Crystal; Symmetry; Case; Theory; Result
Sc2YGaN4; Pmmm; on the lattice of Sc2InGaN4; DFT (PBEsol); "mean distance to the nearest neighbour 2.180 Å; mean distance from the Y site to its 6 nearest neighbours 2.300 Å"
HfO8SiZr2; Pmm2, No. 25; constrained to the HfZr2TiO8 lattice; DFT (PBE); "mean distance to the nearest neighbour 2.013 Å; mean distance from the Si site to its 4 nearest neighbours 1.952 Å"
FeCl2; C2/m; on the lattice of MnCl2; rVV10; "mean distance to the nearest neighbour 2.506 Å; mean distance from the Fe site to its 6 nearest neighbours 2.516 Å"
WMoGeSi3; P4mm; +3.6% biaxial strain in the (001) plane, other dimensions held; DFT (PBE); "mean distance to the nearest neighbour 2.623 Å; shortest distance from Si to its first shell of neighbours 2.580 Å; longest distance from Si to its first shell of neighbours 2.777 Å"